DFT results

ordered PbS0.25Se0.25Te0.5 (R-3m) | PET-MAD-S 1.6 (machine-learned potential) (remark: without LO-TO splitting) | highest zone-center phonon: 202 cm-1
Cd2MgSe2Te (P3m1) | DFT-HSE06 | calculated smallest direct gap: 1.639 eV
MgSrPdAg (R3m) | DFT-PBEsol | density of states within about 0.2 eV of the Fermi level: 0.371 states/eV per atom | mean Fermi velocity: 7.632 10⁵ m/s | shear modulus (Hill average): 23.29 GPa | Young's modulus (Hill average): 59.34 GPa | elastic constant C11: 93.19 GPa | elastic constant C12: 37.55 GPa
L12 Pt3Ag (Pm-3m), +2.4% biaxial strain in the (001) plane | SevenNet-l3i5 (machine-learned potential) | lowest optical phonon at the zone centre (negative if imaginary): 85.04 cm⁻¹
Y2AsO2 (I4/mmm) | DFT-HSE06 | density of states within about 0.4 eV of the Fermi level: 0.133 states/eV per atom | highest zone-centre vibration of the computed cell: 645.7 cm⁻¹
ordered In0.25Ga0.25Al0.5N (Amm2) | LC-ωPBE (remark: doubtful: the run may have ended in a false, metastable or unconverged electronic or spin state) | calculated smallest direct gap: 8.238 eV
ZrCoNiZn (F-43m), +0.5% uniaxial strain along [111] | DFT-HSE06 | volume: 13.7 Å³/atom
Ir2Rh2Cu (Cm), at 5 GPa | DFT-PBEsol | lowest optical phonon at the zone centre (negative if imaginary): 150.0 cm⁻¹
ordered PbSi0.5Ge1.5 (Cm), on the lattice of Sn2SiGe3 | DFT-r2SCAN (remark: without LO-TO splitting) | highest zone-center phonon: 397 cm-1
ordered ZnSi0.75Ge0.25N2 (P1) | DFT-PBEsol (remark: without LO-TO splitting) | highest zone-center phonon: 896 cm-1
niobium disilicide (NbSi2) (P2_1/m) | DFT-PBEsol | calculated band gap: 0.00 eV [measured: NbSi2 (P6222): band gap 0 eV (a metal, no gap)]
BaSrTe2 (R3m) | DFT-PBEsol (remark: without LO-TO splitting) | highest zone-center phonon: 142 cm-1
CrIn2SbO8 (Cmmm) | DFT-r2SCAN | density: 6.309 g/cm³ | mean distance to the nearest neighbour: 1.926 Å | lattice constant a: 6.587 Å | lattice constant b: 6.791 Å | lattice constant c: 6.253 Å | mean distance from the Cr site to its 6 nearest neighbours: 1.891 Å
ordered HgSn0.5Ge0.5P2 (I-4) | PET-OMat-S (machine-learned potential) | bulk modulus: 59 GPa
AcBr2I (Cmcm) | DFT-r2SCAN | volume: 34.9 Å³/atom
ordered ZnSe0.5Te0.5 (P-4m2), +1.5% uniaxial strain along [001] | CHGNet 0.3.0 (machine-learned potential) | volume: 26.6 Å³/atom